[DFT-r2SCAN] CaMg3Cu (space group Cmmm), (131) surface: surface energy per unit area = 0.81 J/m²
[DFT-r2SCAN] orthorhombic SrAu₃In₃ (space group Pmmn, #59): ρ = 10.35 g/cm^3, formation energy ΔE_cp relative to the most competing phases = -19 meV per atom, atomization energy per atom = 3.31 eV per atom, density of states at the Fermi level = 0.34 per eV per atom
[r2SCAN+rVV10] triclinic LaI₄ (space group P1̄, #2): heat of formation = -1.39 eV per atom
[DFT-r2SCAN] trigonal BiMn₂O₆ (space group P3̄1m, #162): ρ = 6.90 g/cm^3, formation energy ΔE_cp relative to the most competing phases = -6 meV per atom, atomization energy per atom = 4.60 eV per atom
[r2SCAN+rVV10] 1T-Nb2CS2 (space group P-3m1): calculated band gap = 0.00 eV [experiment: Nb2CS2 (MXene): band gap = 0 eV (a metal, no gap)]
[DFT-r2SCAN] tetragonal Rb₄OI₂ (space group I4/mmm, #139): ρ = 3.60 g/cm^3, formation energy ΔE_cp relative to the most competing phases = -6 meV per atom, atomization energy per atom = 2.67 eV per atom
[r2SCAN+rVV10] Lu2MgS4 (space group Fd-3m), (310) surface: surface energy per unit area = 0.97 J/m²
[DFT-HSE06] Co2(HPO2S)(HPO3)·2H2O (space group Pca21): calculated lowest direct bandgap = 4.53 eV
[r2SCAN+rVV10] cubic In₂₇SbP₂₆ (space group F4̄3m, #216): ρ = 4.80 g/cm^3, formation energy ΔE_cp relative to the most competing phases = 7 meV per atom, atomization energy per atom = 3.42 eV per atom
[r2SCANh] tetragonal Mg₇Hg₄Zn₄SnS₁₆ (space group I4̄, #82): heat of formation = -1.03 eV per atom
[DFT-r2SCAN] tetragonal Al₂SnTe (space group I4̄2d, #122): net magnetic moment μ = 0.00 μ_B/atom
[DFT-r2SCAN] monoclinic Zr₅N₃ (space group C2/c, #15): surface energy for the energetically favored orientation and termination = 1.82 J/m², work function Φ for the most stable facet and termination = 3.77 eV
[DFT-r2SCAN] orthorhombic Sr₃Ni₄Cu₂P₆ (space group Immm, #71): ρ = 5.41 g/cm^3, formation energy ΔE_cp relative to the most competing phases = 45 meV per atom, atomization energy per atom = 4.25 eV per atom, density of states at the Fermi level = 0.50 per eV per atom
[RPBE] (112̄0) rhombohedral AgScS₂ surface (space group R3m, #160) (remark: relaxed again to a volume 10% larger than its try's): H adsorption energy (RPBE) = 1.23 eV
[DFT-PBEsol] orthorhombic Y₂ScNi (space group Pnma, #62): cell volume per atom = 23.3 A^3/atom
[DFT-r2SCAN] (010) orthorhombic CaAg₂Bi₂ surface (space group Cmcm, #63) (remark: on the Ca side of (010), N next to Ca, H to Ag and Ca): final-state energy for NH₃ dissociation onto adjacent sites (r2SCAN) = 0.31 eV
[DFT-HSE06] Co2Si-type distrontium germanide: calculated lowest direct bandgap = 0.80 eV, calculated band-gap energy (incl. SOC) = 0.79 eV, ρ = 4.04 g/cm^3, formation energy ΔE_cp relative to the most competing phases = -52 meV per atom
[r2SCAN+rVV10] (100) tetragonal Mg₄TeSe₂S surface (space group P4̄m2, #115): surface energy per unit area = 0.59 J/m²
[DFT-r2SCAN] monoclinic Li₃₂Ta₃₁SiO₆₄ (space group Cm, #8): cell volume per atom = 9.5 A^3/atom
[a hydrogen-like model (on r2SCAN+rVV10's band mass)] rhombohedral BiSb₃Te₆ (space group R3m, #160), Br atom occupying a Te lattice site (remark: a hydrogen-like estimate): deepest defect transition level measured from the nearer of the VBM and CBM (HSE06) = 0.00 eV, HSE06 depth of the Br donor level below the CBM = 0.00 eV
[DFT-r2SCAN] (101) tetragonal Rb₃Ge₄ surface (space group P4̄, #81) (remark: perhaps lowered by a distortion): surface energy per unit area = 0.19 J/m²
[DFT-r2SCAN] (104) tetragonal YRh₂Ge₂ surface (space group I4/mmm, #139): surface energy per unit area = 1.38 J/m²
[DFT-r2SCAN] PbO2 (space group Pnma), (201) surface: surface energy per unit area = 0.62 J/m²
[the study of doping limits (r2SCAN, against HSE06's band edges)] tetragonal KAlTe₂ (space group I4/mcm, #140): n-type pinning energy below the CBM = 0.66 eV
[r2SCAN+rVV10] tetragonal Zr₂As₃Se (space group P4mm, #99): Wulff shape elongation = 1, Wulff shape flatness = 1.2, area-averaged γ of the equilibrium crystal shape (ECS) = 0.92 J/m², energy of formation for a particle 5 nanometres in size = -0.965 eV per atom, Wulff shape sphericity Ψ = 0.88
[DFT-r2SCAN] HfO2 (space group Pca21), neutral Hf vacancy: change in net spin moment caused by a single vacancy = 0.00 Bohr magnetons
[HSE06+D3] tetragonal Ag₃InGa₂Se₆ (space group I4̄, #82): calculated lowest direct bandgap = 1.34 eV, calculated band-gap energy (incl. SOC) = 1.28 eV, ρ = 5.84 g/cm^3, formation energy ΔE_cp relative to the most competing phases = 1 meV per atom
[r2SCAN+rVV10] monoclinic Hg₈Cd₃PtTe₈S₄ (space group Cm, #8): cell volume per atom = 30.5 A^3/atom
[DFT-HSE06] monoclinic Ba₂GeTe₂S₂ (space group P2₁/m, #11): calculated band gap = 1.61 eV
[DFT-HSE06] tetragonal RaSr₃Zr₄O₁₂ (space group I4mm, #107): calculated band-gap energy (incl. SOC) = 4.79 eV
[r2SCAN+rVV10] 1T-ferrous iodide: calculated lowest direct bandgap = 0.46 eV
[revTPSS] Y3Ni19B10 (space group C2/m): cell volume per atom = 10.0 A^3/atom